monoclinic hafnium dioxide (P2_1/c), (V_O–V_O) defect complex, on the O site with 3 Hf neighbours at a mean 2.08 Å and the O site with 3 Hf neighbours at a mean 2.08 Å, net spin 1 μB at charge +3 and 0 μB at charge +2
functional: DFT (r2SCAN)
remark: the pair isn't bound at some charges
ΔQ (+3/+2): 3.47 amu^½ Å
largest atom displacement on changing charge state, +3/+2: 0.21 angstrom

CH2NH2(ads) → CH2(ads) + NH2(ads) on η2-phase CuAl(001), Al/Cu-terminated, Miller indices referred to axes b < c < a
functional: harmonic transition-state theory on rev-vdW-DF2
remark: this method missed its lab check on barriers
decadic logarithm of the forward rate coefficient in s⁻¹ at 200 °C: -1.1
decadic logarithm of the forward rate coefficient in s⁻¹ at 300 °C: 1.8
decadic logarithm of the forward rate coefficient in s⁻¹ at 400 °C: 3.8
log10 of the reverse rate constant in s⁻¹ at 300 °C, per site at unit coverages: -2.9

gas-phase oxygen transfer Rh(acac)(cod) + N2O → RhO(acac)(cod) + N2, acac: acetylacetonate, cod: 1,5-cyclooctadiene
functional: transition-state theory with Eckart tunneling on ωB97M-V//ωB97X-D3(BJ)
remark: this method missed its lab check on rates; needs a change of spin, so may be far slower; a far lower saddle may exist
log10 of the high-pressure-limit rate constant (cm³ molecule⁻¹ s⁻¹) for the triplet pathway at 100 °C: -36.5
log10 of the high-pressure-limit rate constant (cm³ molecule⁻¹ s⁻¹) for the triplet pathway at 200 °C: -31.5
log10 of the high-pressure-limit rate constant (cm³ molecule⁻¹ s⁻¹) for the triplet pathway at 300 °C: -28.2
log10 of the high-pressure-limit rate constant (cm³ molecule⁻¹ s⁻¹) for the triplet pathway at 400 °C: -25.9

amorphous In-Ga-Zn-O (In:Ga:Zn = 1:2:1), O atom (bonded to 1 In, 2 Ga and 1 Zn at 2.00 to 2.19 Å), defect-free, quenched sample 5
functional: DFT (r2SCAN)
remark: such values missed their lab check; a learned potential made the glass
C_Q(¹⁷O): -1.61 MHz
η (EFG): 0.58

cubic Y2O3 (Ia-3), Al on Y's site next to interstitial O, charge +1, spin 1/2, on the Y site with 6 O at a mean 2.28 Å, about C1 symmetry, nucleus: O with 3 Y at 2.25 to 2.34 Å and 1 O at 2.52 Å, with the most spin
functional: hybrid DFT (HSE06)
remark: this charge is never the stable one
principal component of A(¹⁷O) with the smallest absolute value: 73.5 MHz
intermediate-magnitude principal value of the ¹⁷O hyperfine tensor: 74.7 MHz
largest-magnitude principal value of the ¹⁷O hyperfine tensor: -278 MHz
core correction A_1c to the ¹⁷O Fermi-contact hyperfine coupling: 100 MHz

Mg on W's site in amorphous WSi2, mean over sites
functional: DFT (r2SCAN)
remark: not checked against measurements; a learned potential made the glass; other atoms move most in some hops; sites were chosen for an easy hop of the host's atom
activation barrier for a jump into an adjacent vacant W site: 0.83 eV

NiSi (nickel monosilicide) (Pnma), point defect K_Si
functional: PBEsol on r2SCAN geometries
remark: not checked against measurements
solution energy of K relative to bulk K and bulk Si: 4.90 eV

clean hexagonal La2O3(0001), surface O atom (bonded to 4 La; 0.9 Å below the adsorbate-free surface's top heavy atom) beside reacted SiCl4 (split into Cl3Si (on La and O) and Cl (on La)), coverage 0.83 per nm²
functional: PBEsol ΔSCF on r2SCAN+rVV10 geometries
remark: its lab check passed, but had no case like this; other products may be lower; a little less sure, as it converged slowly
E_B(O 1s) (adsorbate-free surface E_vac = 0, calibrated to one experimental line): 533.21 eV

GaF3(01-12) with one added GaF3 unit, reaction Ga(HCOO)3* → Ga(HCOO)3(g) at the added Ga atom (originally bonded to 6 F), 2.01 nm² cell
functional: ωB97M-V//r2SCAN+rVV10
remark: not checked against measurements; a state is an ion pair, not a neutral adsorbed molecule; a state may be metastable
etch product desorption energy: 3.53 eV

SiF2I* scission to SiF2* + I* on Si-terminated ZrSi2 (021) (axis convention c < a < b)
functional: r2SCAN+rVV10//rev-vdW-DF2
remark: the same calculation in rev-vdW-DF2 missed its lab check
E_TS − E_IS, with the adsorbed reactant as initial state: 0.43 eV

amorphous Al2O3 capped with amorphous ZrO2, Zr atom (bonded to 6 O at 2.06 to 2.33 Å and 1 Al at 3.19 Å; 2.3 Å from the defect's centre; 0.6 Å into the amorphous ZrO2 from the interface) at an O vacancy (charge 0; 0.9 Å into the amorphous Al2O3 from the interface) in a stack
functional: PBEsol ΔSCF on HSE06 geometries
remark: atoms' shifts narrowly missed their lab check; one small model of the interface; includes a wider rearrangement of the stack
Zr 3d core-level shift relative to the same atom in the defect-free structure: -0.60 eV
contribution of initial-state effects to the zirconium 3d XPS shift compared with the same atom without the defect: -0.20 eV
final-state contribution to the Zr 3d core-level shift relative to the same atom without the defect: -0.40 eV

HfB2 (hafnium diboride) (P6/mmm), migration of the Na interstitial
functional: PBEsol on r2SCAN geometries
remark: not checked against measurements; may not be converged with the cell's size
formation energy of the highest transition state for Na migration, referenced to bulk Na: 13.30 eV

bare (001) surface of monoclinic WO3, etch step *OH + *OH → *O + H2O(g) (H2O forming from OH and a neighbouring OH; once the site has reacted with 2 HCl), 1.08 nm² cell
functional: RPBE//r2SCAN+rVV10
remark: not checked against measurements; the initial surface may have a lower form
ΔE_r for forming the separated products: 0.43 eV

amorphous oxide of Ga and Zn in the atomic ratio 2:1, Ga atom (bonded to 4 O at 1.84 to 1.92 Å), defect-free, quenched sample 5
functional: HSE06 on r2SCAN geometries
remark: such values missed their lab check; a learned potential made the glass
⁷¹Ga quadrupolar coupling constant C_Q: -13.4 MHz

cassiterite (stannic oxide), point defect Co_Sn, charge -1, spin 2, about D2h symmetry, nucleus: Sn with 6 O at 2.03 to 2.09 Å, 3.68 Å from the atom with the most spin, mean of 4 alike
functional: DD-PBE0 on HSE06 geometries
remark: the isotropic part lacks core polarization
isotropic component of the tin-119 hyperfine tensor: -2.30 MHz
A_dip(¹¹⁹Sn) (A∥ = A_iso + 2A_dip): -1.05 MHz

the reaction Si3H8* → SiH3SiH2SiH2* + H* on Si-terminated TaSi2(10-12) precovered with 11.8 Si per nm², 1.53 nm² cell
functional: rev-vdW-DF2
remark: not checked against measurements
reaction energy at infinite separation of the adsorbed species: -1.15 eV